First-principles data

[r2SCAN+rVV10] MoO2F2 (Pmc21): distance between the nearest molybdenum and oxygen atoms = 1.71 Å, distance between the nearest molybdenum and fluorine atoms = 1.84 Å
[r2SCAN+rVV10 shifted to the HSE06 gap] Sr3SiO (Imma): refractive index at 589 nm for light polarized along a = 3.33, refractive index at 589 nm for light polarized along b = 3.41, refractive index along the c axis at 589 nm = 3.40
[DFT-HSE06] C20H18F8I2N4O2 (P-1): calculated energy gap = 4.73 eV
[DFT-r2SCAN] Ce3Y5N8 (R-3m): magnetization = 0.087 T, spin polarisation P(E_F) = 60 %
[DFT-r2SCAN] NiIr2Zn (C2/m): Ni 3d PDOS at E_F (states/eV/Ni atom) = 0.89, Ir 5d PDOS at E_F (states/eV/Ir atom) = 0.91, Zn 3d PDOS at E_F (states/eV/Zn atom) = 0.019
[DFT-r2SCAN] NiRh3Zn4 (P4/mmm): cell volume per atom = 12.9 Å3/atom
[DFT-r2SCAN] YRuIrP2 (I-4m2): Y 4d orbital occupancy per atom = 2.2, mean energy of the filled yttrium 4d states measured from the Fermi level = -3.58 eV, Ru 4d orbital occupancy per atom = 7.4, mean energy of the filled ruthenium 4d states measured from the Fermi level = -3.30 eV, Ir 5d orbital occupancy per atom = 8.0, mean energy of the filled iridium 5d states measured from the Fermi level = -4.21 eV
[DFT-r2SCAN] SrMgZnF6 (P-31c): Mg quadrupolar coupling magnitude = 1.02 MHz, highest zero-field quadrupole resonance frequency of the Mg nuclei = 0.305 MHz, Zn-site V_zz = 1.03 ×10²¹ V/m², quadrupole asymmetry parameter for zinc = 0.00, Zn quadrupolar coupling magnitude = 3.04 MHz, highest zero-field quadrupole resonance frequency of the Zn nuclei = 0.912 MHz
[DFT-r2SCAN] Ti3RhIr2Ga3 (P-62m): bulk modulus K = 194 GPa
[r2SCAN+U+rVV10] Tl2MnTeO6 (P-31c): maximum integrated spin magnetization within an atomic sphere = 2.63 μB
[r2SCAN+U] MnFe2(PO4)3 (Pm): E_hull = 8 meV atom⁻¹, D_calc = 3.64 g/cm3
[r2SCAN+rVV10] C14H11ClN2O (P-1): avg. Bader vol. (C) = 10.1 Å3, avg. Bader vol. (H) = 5.4 Å3, avg. Bader vol. (O) = 15.5 Å3, avg. Bader vol. (N) = 15.8 Å3, avg. Bader vol. (Cl) = 30.8 Å3
[DFT-r2SCAN] SrY2Ag2Al7 (R-3m): ρλ figure of merit along the worst transport axis = 28.8 ×10⁻¹⁶ Ω m²
[r2SCAN+rVV10] Cs3NbSe4 (Pnma): density-of-states mass of conduction electrons = 2.4 m₀, effective DOS N_c (T = 300 K) = 9.2e+19 per cm³, energy separation to the next conduction band = 0.00 eV, effective mass of holes = 5.7 m₀, m_dh* = 5.5 m₀, effective density of states in the valence band at 300 K = 3.3e+20 per cm³
[DFT-r2SCAN] KNa2TlF6 (R3): E_hull = 24 meV atom⁻¹, atomisation energy per atom = 3.65 eV atom⁻¹, D_calc = 4.24 g/cm3, E_form (SOC) = -2.605 eV atom⁻¹
[DFT-HSE06] MnPdTeO6 (P-31c): magnitude of the largest Mn magnetic moment within atomic spheres = 4.29 μB
[r2SCAN+rVV10] MgSn3Cl8 (C222): distance between the nearest magnesium and chlorine atoms = 2.51 Å, distance between the nearest tin and chlorine atoms = 2.78 Å
[DFT-r2SCAN] K3ScU2O9 (P-3m1): energy separation ΔE to the next valence band = 0.14 eV
[DFT-r2SCAN] WPd3Pt12 (P4/mmm): W-site V_zz = -1.18 ×10²¹ V/m², quadrupole asymmetry parameter for tungsten = 0.00
[r2SCAN+U] MgMnF6 (P-31c): in-plane (ab) hole effective mass = 12 m₀, m_h* along c = 4.6 m₀
[DFT-r2SCAN] WCoNi2 (I-4m2): CIELAB lightness L* = 82, CIELAB a* (+ red, − green) = 0.00, CIELAB b* = -2, chroma C* = 2
[r2SCAN with spin–orbit coupling] SrGaSnH (P3m1): valence-band spin splitting = 0.00 meV, conduction-electron spin splitting = 9 meV
[r2SCAN shifted to the HSE06 gap] KCd2Zn2P3 (R-3m): n_∞ = 3.06, ε_∞ = 9.36, refractive index at 589 nm = 3.50, optical birefringence (λ → ∞) = 0.225, birefringence at 589 nm = 0.148, photon energy at which the direct absorption coefficient reaches 1 μm⁻¹ = 1.13 eV
[DFT-r2SCAN] Ag6Ga (R-3m): R(450 nm) = 61 %, R(550 nm) = 79 %, R(633 nm) = 89 %, R(650 nm) = 89 %
[DFT-r2SCAN] Ca4MgGa (C2/c): Ga 4s orbital occupancy per atom = 1.7, mean energy of the filled gallium 4s states measured from the Fermi level = -5.58 eV, Ga 4p orbital occupancy per atom = 3.4, mean energy of the filled gallium 4p states measured from the Fermi level = -1.15 eV
[r2SCAN+U] Cr2TiO5 (C2/c): avg. Bader vol. (Cr) = 7.7 Å3, avg. Bader vol. (Ti) = 6.8 Å3, avg. Bader vol. (O) = 11.9 Å3
[r2SCAN+U] Pu3O5N (C2/c): magnetic moment on the nitrogen atom = -0.47 μB
[DFT-r2SCAN] La2MgIn2 (C2/m): La 5d orbital occupancy per atom = 2.1, mean energy of the filled lanthanum 5d states measured from the Fermi level = -1.27 eV, La 4f orbital occupancy per atom = 0.1, mean energy of the filled lanthanum 4f states measured from the Fermi level = -0.77 eV, In 5s orbital occupancy per atom = 1.2, mean energy of the filled indium 5s states measured from the Fermi level = -5.33 eV
[DFT-r2SCAN] Sr4PdAg (C2/c): formation enthalpy = -0.30 eV atom⁻¹
[DFT-r2SCAN] ZnTiSb2O6 (P1): ratio of bulk to shear moduli (K/G) = 2.10, longitudinal sound velocity = 4.21 km/s, v_t = 2.27 km/s, mean sound speed = 2.53 km/s, characteristic Debye temperature Θ = 316 K, minimum lattice thermal conductivity = 0.85 W/m·K
[DFT-r2SCAN] FePd5P (P4/mmm): maximum integrated spin magnetization within an atomic sphere = 3.64 μB
[DFT-r2SCAN] CsCl-type LiAu (Pm-3m): R(450 nm) = 75 %, R(550 nm) = 83 %, R(633 nm) = 82 %, R(650 nm) = 81 %